Calculated properties

gaseous WCl2, name: tungsten dichloride | binary-encounter-Bethe (BEB) theory on G0W0 levels//ωB97X-D3(BJ) (remark: not checked against measurements; a ground state's spin is unsure) | total electron-impact ionization cross section at 70 eV: 12.9 Å² | total electron-impact ionization cross section at 100 eV: 12.3 Å² | total electron-impact ionization cross section at 200 eV: 9.42 Å² | total electron-impact ionization cross section at 500 eV: 5.40 Å² | total electron-impact ionization cross section at 1000 eV: 3.24 Å²
the transition state of the gas-phase addition WO2Cl2 + HCOOH → WO(HCOO)(OH)Cl2, singlet path, step 1 of 2 | ωB97X-D3(BJ) | H-O distance (bond that the reaction breaks): 1.86 Å | H-O Mayer bond order (bond that the reaction breaks): 0.06 | W-O distance (bond that the reaction forms): 2.00 Å | W-O Mayer bond order (bond that the reaction forms): 0.80 | H-O distance (bond that the reaction forms): 0.98 Å | H-O Mayer bond order (bond that the reaction forms): 0.88
Pd2Si (palladium silicide) (P-62m), boron interstitial migration, in the slowest direction, nearly isotropic | RPBE + harmonic transition-state theory on rescaled r2SCAN geometries and vibrations (remark: not checked against measurements) | log10 of the diffusivity in m²/s (100 °C): -21.1 | log10 of the diffusivity in m²/s (400 °C): -14.5 | log10 of the diffusivity in m²/s (800 °C): -11.5 | activation energy of diffusion (Arrhenius slope at 400 °C): 1.08 eV | log10 of the diffusion prefactor D0 in m²/s (400 °C): -6.4
the aqueous conversion of [TiCl(OH)4(H2O)]²⁻ (octahedral, doublet) to [TiCl(OH)4]²⁻ (trigonal bipyramidal, doublet), balanced by liquid water | ωB97M-V/SMD//B3LYP-D4 with 12 explicit outer waters and a learned potential's vibrations (remark: not checked against measurements; unsure by about 10 kJ/mol) | standard Gibbs energy change at 25 °C: 12.0 kJ/mol
Ni3Si (trinickel silicide) (Pm-3m), vacancy-mediated rhenium diffusion, on Ni's site, paired with a vacancy of Ni | DFT (r2SCAN) (remark: not checked against measurements) | solute-vacancy binding energy (positive if they attract): 0.19 eV
Al diffusion along the coincidence interface of Cu(111) with bcc Ta(110), matched at 14:10 surface cells, rotated by 10.2°, Ta strained by 3.1% and -2.7% | DFT (r2SCAN) (remark: this method missed its lab check; an idealized interface) | segregation energy from its most stable site in bulk Cu (negative if bound): -0.10 eV
Hf–O bond-breaking reaction of the HfO2 model cluster Hf(OH)3-OHf(OH)3 with HO2⁻ (O–O bond retained) in water, 3 further explicit waters, etchant at 1 mol/L, a path on which the metal first binds the new group | ωB97M-V/C-PCM//B3LYP-D4 (remark: this method missed its lab check; the metal has fewer neighbors than in many solids, so may react far more easily than its film; the metal may hold too few waters; ωB97M-V's barriers on metals are below measured ones; forms with a further bridge, which can be much lower, were left out) | Gibbs energy barrier at 25 °C (largest rise from the reactants or any minimum reached first): 48.0 kJ/mol | log10 of the Eyring rate per bond in s⁻¹ (25 °C, 1 mol/L of etchant): 4.4
gaseous AlCpCl, name: chloro(cyclopentadienyl)aluminium | binary-encounter-Bethe (BEB) theory on G0W0 levels//ωB97X-D3(BJ) (remark: not checked against measurements) | total electron-impact ionization cross section at 8 eV: 0.131 Å² | total electron-impact ionization cross section at 10 eV: 0.618 Å² | total electron-impact ionization cross section at 12 eV: 1.72 Å² | total electron-impact ionization cross section at 15 eV: 4.02 Å² | total electron-impact ionization cross section at 20 eV: 8.18 Å² | total electron-impact ionization cross section at 30 eV: 13.8 Å²
amorphous indium-gallium oxide (1:1 In:Ga), O atom (bonded to 2 In and 1 Ga; 3.24 Å from the defect) (the lower in coupling of 2 such) at an O vacancy (charge +2; the missing O was bonded to 1 In and 2 Ga; nearest metals In at 2.4 Å, Ga at 2.9 Å, In at 3.3 Å, Ga at 3.4 Å and Ga at 3.5 Å) | HSE06 on r2SCAN geometries (remark: such values missed their lab check; a learned potential made the glass; includes a lasting rearrangement of the glass) | quadrupole coupling C_Q of ¹⁷O: 5.79 MHz
glassy Ga2O3, O atom (bonded to 3 Ga at 1.84 to 2.00 Å) (the higher in coupling of 2 such), defect-free, quenched sample 8 | r2SCAN with semicore states (remark: such values missed their lab check; a learned potential made the glass; the sign means little, as η is near 1) | quadrupole coupling C_Q of ¹⁷O: 5.79 MHz
amorphous indium-zinc oxide (2:1 In:Zn), O atom (bonded to 3 In; 2.89 Å from the defect) at an O vacancy (charge 0; the missing O was bonded to 3 In; nearest metals In at 1.3 Å, In at 1.7 Å, In at 3.4 Å, Zn at 3.5 Å and In at 3.5 Å) | DFT (r2SCAN) (remark: not checked against measurements; a learned potential made the glass; the structure isn't a minimum in HSE06; it may ionize in a larger cell; includes a lasting rearrangement of the glass; with the core hole its sign may differ) | initial-state O 1s binding-energy shift (relative to its element's mean in the defect-free film): 0.10 eV | initial-state O 1s binding-energy shift (relative to the same atom without the defect): -0.01 eV
reaction Al(dmap)(CH3)* → Al(CH3)* + dmap* on Al/Cu-terminated θ-CuAl2(101), dmap: 1-dimethylamino-2-propoxide | rev-vdW-DF2 | Al-N distance in the transition state (breaking bond): 3.20 Å | magnitude of the transition state's imaginary frequency (rigid slab): 92 cm-1 | net Bader charge on the adsorbate in the transition state: -0.17 e | zero-point correction to the forward barrier: -0.06 eV
adsorbed H atom on the Si-terminated Mo3Si(110) surface precovered with 3.7 PF3/nm², 1.35 nm² cell | rev-vdW-DF2 (remark: this method missed its lab check on clean surfaces) | formation energy (against H2(g)): -0.16 eV | change in adsorption energy from the clean surface (positive if weaker): -0.07 eV
first transition state in the aqueous oxidation of the Si-Si bond of SiHF-Si on an edge of a ten-atom cage cut from silicon and capped with H, as on a (100) face (a cluster model of silicon) by H2O2 with HF, 3 further explicit waters, etchant at 1 mol/L, its parts already together, multistep oxidation; at this point: Si-O forms and H transfer | B3LYP-D4/C-PCM | Si-Si distance (bond to the leaving group): 2.360 Å | magnitude of the imaginary frequency: 436 cm-1 | Si-O distance (forming bond): 2.106 Å | angle between the forming bond and the bond to the leaving group: 84 degrees
reaction AlCpCl* → Al(Cp)* + Cl* on Al-terminated Ni2Al3(10-11) | harmonic transition-state theory on RPBE//rev-vdW-DF2 (remark: the saddle has no imaginary mode on a rigid slab; the saddle is mainly another motion than the bond's breaking) | log10 of the forward rate constant in s⁻¹ (200 °C): 13.0 | log10 of the forward rate constant in s⁻¹ (300 °C): 13.1 | log10 of the forward rate constant in s⁻¹ (400 °C): 13.1 | log10 of the backward rate constant in s⁻¹ (300 °C, per site at unit coverages): 5.1
(101) surface of α-cristobalite SiO2 with 4.9 Q³ silanols per nm², reaction Al-O-H* + Zr(NMe2)4 → Al-O-Zr(NMe2)3* + HNMe2 (next cycle's ligand exchange; following O-H* + AlMe3 → O-AlMe2* + CH4 and then O-AlMe2* + H2O → O-AlMe(OH)* + CH4 and then O-AlMe(OH)* + H2O → O-Al(OH)2* + CH4; the grafted Al is bonded to one O and one OH of the surface), 1.63 nm² cell | r2SCAN+rVV10 (remark: other bonds change too; the starting surface has a lower form) | zero-point correction to the activation barrier (from the adsorbed state): -0.12 eV | zero-point correction to the transition-state energy (relative to the separated reactants): -0.04 eV | zero-point correction to the reaction energy (from the separated reactants to the separated products): 0.05 eV